DFT results

| Formula | System | Functional | Remark | Result |
|---|---|---|---|---|
| neutral Xe atom interacting with a neutral Os atom in vacuum | lowest electronic state found, head-on collision, by centre-of-mass energy | scalar-relativistic MP2 | not checked against measurements | distance of closest approach at 300 eV 1.023 angstrom; distance of closest approach at 1000 eV 0.765 angstrom; distance of closest approach at 3000 eV 0.563 angstrom |
| neutral Se atom interacting with a neutral Xe atom in vacuum | lowest electronic state found, head-on collision, by centre-of-mass energy | scalar-relativistic r2SCAN | not checked against measurements | distance of closest approach at 1000 eV 0.681 angstrom; distance of closest approach at 3000 eV 0.4781 angstrom |
| neutral Kr atom interacting with a neutral Hg atom in vacuum | lowest electronic state found, head-on collision, by centre-of-mass energy | scalar-relativistic ωB97M-V | not checked against measurements | distance of closest approach at 1000 eV 0.713 angstrom; distance of closest approach at 3000 eV 0.519 angstrom |
| neutral Ne atom interacting with a neutral Rb atom in vacuum | lowest electronic state found, head-on collision, by centre-of-mass energy | scalar-relativistic ωB97M-V | not checked against measurements | distance of closest approach at 1000 eV 0.4568 angstrom; distance of closest approach at 3000 eV 0.2985 angstrom |